According to PET-OMat-S (machine-learned potential), MnFe<sub>3</sub>PtPd (space group Pmm2) (remark: doubtful: the cell is unstable against strain in DFT) has a bulk elastic modulus of 254 GPa.
At the SevenNet-0 (machine-learned potential) level, Zn<sub>2</sub>PtO<sub>4</sub> (space group Imma) (Imma chemical order, 46% hetero-pairs) shows a V/N of 12.0 Å³/atom.
According to PBEsol, La2Co2PbGe3Si2 (space group Ima2) has a formation energy from the elements of -0.58 eV/atom.
At the vdW-DF-C09 level, FeNb<sub>2</sub>S<sub>6</sub> (space group Cm) (ε_[010] = +0.8%, uniaxial) (remark: doubtful) shows a hole effective mass (harmonic mean over directions) of 1.929 m_e.